Calculated properties

LaMgCuAg (F4̄3m) / r2SCAN / wavelength (dip in reflectance) 470 nm / reflectance (dip in reflectance) 46 %
SrGa₂(SeO₃)₄ (P1̄) / r2SCAN / calculated least direct gap 4.71 eV
Mg₂Pt₅ZnSi₂ (P4/mbm) / r2SCAN / absorption of a small sphere in water (400 to 700 nm) 16 μm²/μm³ / absorption of a small sphere in water (700 to 1350 nm) 5.1 μm²/μm³
K₂TlInTe₄ (I4̄2m) / r2SCAN+rVV10 / mean Bader charge (K) 0.80 e / mean Bader charge (Tl) 0.46 e / mean Bader charge (In) 0.82 e / mean Bader charge (Te) -0.72 e
Zr₂TiC₂ (C2/m) / r2SCAN / interband ε2 (3 eV) 12 / interband ε2 (5 eV) 10
Ba₂CoB₆O₁₂ (R3̄) / r2SCAN+U shifted to the HSE06 gap / refractive index at 589 nm (across c) 1.74 / refractive index at 589 nm (along c) 1.66
BiMnIn₂Se₆ (C2/c) / r2SCAN+rVV10 / states at the Fermi level per eV per atom of its element (Bi 6s) 0.013 / states at the Fermi level per eV per atom of its element (Bi 6p) 0.011 / states at the Fermi level per eV per atom of its element (Mn 3d) 0.23 / states at the Fermi level per eV per atom of its element (In 5s) 0.007 / states at the Fermi level per eV per atom of its element (In 5p) 0.015 / states at the Fermi level per eV per atom of its element (Se 4p) 0.15
La(SH)₂Br (P2₁/m) / r2SCAN / electrons per atom (filled shells, La 5d) 1.6 / electrons per atom (filled shells, La 4f) 0.2 / band centre from the valence band top (filled shells, La 4f) -1.48 eV / electrons per atom (filled shells, H 1s) 0.5 / band centre from the valence band top (filled shells, H 1s) -4.76 eV / electrons per atom (filled shells, S 3p) 4.6
CaYNi₄In₂ (Pmm2) / r2SCAN / interband ε2 (3 eV) 11 / interband ε2 (5 eV) 5.9
AuSc₄SeS₂ (P2/m) / r2SCAN / reflectance (450 nm) 43 % / reflectance (550 nm) 49 % / reflectance (633 nm) 53 % / reflectance (650 nm) 52 %
Ti₄NbZn₃ (Pmmm) / r2SCAN / field gradient Vzz (Nb) 4.72 ×10²¹ V/m² / field gradient's asymmetry (Nb) 0.93 / quadrupole coupling size (Nb) 36.5 MHz / highest NQR line (Nb) 5.64 MHz
AcMg₂Ag (Cmcm) / r2SCAN / width of hyperbolic range 0.00 eV / mean interband ε2 from 800 to 2500 nm 41